[DFT-r2SCAN] low-density amorphous structure of InGaZnO₄ at 4.75 grams per cubic centimetre, O atom (bonded to 2 In and 2 Zn; 3.26 Å from the defect) at interstitial H (charge +1; as a hydroxyl; nearest metals Zn at 2.4 Å, In at 2.5 Å, Zn at 2.8 Å, Zn at 2.9 Å and Ga at 3.2 Å) (remark: such values missed their lab check; a learned potential made the glass; includes a lasting rearrangement of the glass): quadrupole coupling C_Q of ¹⁷O = -2.69 MHz, field-gradient asymmetry η = 0.56